Si(001) 2x1 (rest of the surface covered with Cl), reaction B(CH3)3(g) → B(CH3)2* + CH3* (dissociative adsorption) at the two atoms of one dimer (bare Si and bare Si), computational cell spanning 2.36 nm^2 / HSE06-D3(BJ)//r2SCAN+rVV10 (remark: its k-points omit Γ, so the gap may be too wide) / calculated gap of the thin slab with its surface states (before the step) 1.56 eV / highest occupied level of the slab (before the step, relative to vacuum) -6.31 eV / lowest unoccupied level of the slab (before the step, relative to vacuum) -4.75 eV / calculated gap of the thin slab with its surface states (at the transition state) 1.82 eV / calculated gap of the thin slab with its surface states (with the products adsorbed) 2.29 eV
elementary step SiHCl3* → SiHCl2* + Cl* on NiSi(111) (Ni/Si termination, CH2CHCH2 precoverage 1.7 nm⁻²), periodic surface cell of 1.16 square nanometres / harmonic transition-state theory on rev-vdW-DF2 (remark: this method missed its lab check on clean surfaces' barriers; any barrier to entering the layer is left out; the saddle is mainly another motion than the bond's breaking) / log10 of the reaction probability per collision from the gas (300 °C, if the layer doesn't block it) -2.3
hydroxylated bixbyite Y2O3(111), with 3.1 bridging OH per nm², reaction O-H* + WF6 → O-WF5* + HF (first ligand exchange), 1.94 nm² cell / HSE06-D3(BJ)//r2SCAN+rVV10 (remark: r2SCAN+rVV10 missed its lab check on barriers; a higher saddle may lie on the way; a more strongly bound state lies off this path; other bonds change too) / activation barrier (from the adsorbed state) 1.60 eV
hexagonal MoSe2 in P6_3/mmc, hexagonal, brittle cleavage parallel to the (0001) crystallographic plane, 2H polytype, cleavage across the 3.24 Å gap between adjacent Se planes / r2SCAN+rVV10 / traction (at a rigid opening of 1.05 Å) 1.52 GPa / traction (at a rigid opening of 1.4 Å) 1.24 GPa / traction (at a rigid opening of 1.9 Å) 0.87 GPa / traction (at a rigid opening of 2.6 Å) 0.51 GPa / traction (at a rigid opening of 3.6 Å) 0.26 GPa
reaction Ti(N(CH3)2)2Cl2* → Ti(N(CH3)2)2Cl* + Cl* on Al-terminated γ-TiAl(110) precovered with 6.6 H per nm², periodic surface cell of 1.37 square nanometres / rev-vdW-DF2 (remark: counts from the reactant's rearranged layer) / Ti-Cl distance in the transition state (breaking bond) 3.52 Å / magnitude of the transition state's imaginary frequency (rigid slab) 93 cm-1 / net Bader charge on the adsorbate in the transition state -1.88 e / zero-point correction to the forward barrier -0.04 eV
reaction RuCl2(CO)3* → RuCl2(CO)2* + CO* on Ru/Si-terminated CsCl-type RuSi(110) precovered with 4.1 I per nm², periodic surface cell of 0.97 square nanometres / rev-vdW-DF2 / Ru-C distance in the transition state (breaking bond) 2.70 Å / magnitude of the transition state's imaginary frequency (rigid slab) 49 cm-1 / net Bader charge on the adsorbate in the transition state -1.29 e / zero-point correction to the forward barrier -0.03 eV
alpha-quartz SiO2 in P3_221, trigonal, carbon incorporated on the oxygen sublattice paired with lithium at an interstitial site, net magnetization 2 μB (q = +1), 1 μB (q = 0), metastable geometry for q = +1 / HISS (remark: the pair isn't bound at some charges; such values missed their lab check) / vertical emission energy if radiative (electron capture at charge +1) 4.96 eV / vertical photoionization energy (electron release from charge 0) 8.02 eV / vertical emission energy if radiative (hole capture at charge 0) 0.95 eV / vertical photoionization energy (hole release from charge +1) 4.02 eV
cubic GaSb in F-43m, cubic, oxygen on the antimony sublattice at the Sb-core 90° Shockley partial dislocation, Burgers vector 1/6⟨112⟩, line along ⟨110⟩, glide plane (111), core structure: glide set, with the double-period reconstruction, one defect per 17.3 Å of line / HSE06 on r2SCAN geometries (remark: not checked against measurements; includes the potential of a charged line, which depends on the cell; an electronic state is unsure) / transition level above the bulk valence band (-1/-2, at the core) 0.55 eV
In diffusion along the (11-21)[1-100] symmetric tilt grain boundary in hcp Ru / r2SCAN (remark: this method missed its lab check) / activation energy including any defect formation (along [1-100]) 3.19 eV / activation energy including any defect formation (along [11-2-6]) 3.21 eV / activation energy in the easiest direction minus the bulk's -1.58 eV / activation energy in the easiest direction minus the bulk's, plus the segregation energy -2.12 eV
wurtzite GaN in P6_3mc, hexagonal, iron incorporated on the gallium sublattice paired with silicon incorporated on the gallium sublattice, charge +1, spin 5/2, about C1 symmetry, nucleus: Ga with 4 N at 1.93 to 2.01 Å, 3.15 Å from the atom with the most spin / DD-PBE0 on HSE06 geometries / quadrupole coupling eQVzz/h of ⁶⁹Ga 15.0 MHz / net spin on the atom (in its Voronoi cell) 0.011 electrons
α-quartz GeO2 in P3121, vacancy of Ge next to interstitial H, charge 0, spin 1/2, about C1 symmetry, nucleus: Ge with 4 O at 1.73 to 1.78 Å, 1.78 Å from the atom with the most spin / HSE06 / quadrupole coupling eQVzz/h of ⁷³Ge -9.39 MHz / field-gradient asymmetry η 0.05 / net spin on the atom (in its Voronoi cell) -0.007 electrons / net s spin on the atom (in its PAW sphere) -0.007 electrons / net p spin on the atom (in its PAW sphere) -0.014 electrons / net d spin on the atom (in its PAW sphere) 0.007 electrons
C2H5 adsorbed on Rh(111) precovered with 2.5 Me-amd per nm², 1.57 nm² cell, Me-amd: N,N'-dimethylacetamidinate / optB88-vdW//rev-vdW-DF2 (remark: the same calculation in rev-vdW-DF2 missed its lab check on clean surfaces) / formation energy (against CH4(g) and H2(g)) 0.91 eV
loss of the N(CH3)2 ligand from Al(N(CH3)2)F2* to form AlF2* and N(CH3)2* on the Al-terminated (10-11) surface of Ni2Al3 / r2SCAN+rVV10//rev-vdW-DF2 (remark: this method puts whole depositions too far uphill) / reaction energy (each species adsorbed separately) 0.51 eV
gallium zinc oxide (amorphous, 5 Ga per 1 Zn), Ga atom (bonded to 5 O at 1.83 to 2.19 Å), pristine, quenched model 4 / r2SCAN (remark: such values missed their lab check; a learned potential made the glass) / quadrupole coupling C_Q of ⁷¹Ga 19.8 MHz / field-gradient asymmetry η 0.55
m-ZrO2, niobium incorporated on the zirconium sublattice paired with yttrium incorporated on the zirconium sublattice, charge +1, spin 1/2, about C1 symmetry, nucleus: O with 2 Zr at 2.17 to 2.19 Å and 1 Y at 2.36 Å, with the most spin / r2SCAN on HSE06 geometries (remark: in a test radical the isotropic part was over 25% off the all-electron value) / isotropic ¹⁷O hyperfine coupling a -80.0 MHz / axial ¹⁷O hyperfine coupling b (A∥ = a + 2b) -103 MHz
a free-standing (101) film of 6 cation layers cut from tetragonal (P42/nmc) Hf0.5Zr0.5O2, indexed on a 3.6 × 3.6 × 5.2 Å cell, Hf and Zr in alternate planes, with 2 H2O taken up on each face, doped with 2 Y for Hf and 1 O vacancy per 45 Å² cell, dopants in the middle layers / r2SCAN+rVV10 (remark: not checked against measurements; sensitive to the arrangement of H; its sign can depend on which middle layer the dopants took) / change on doping in the vacuum-level step (face with the higher vacuum level before doping minus face with the lower vacuum level before doping) 0.25 eV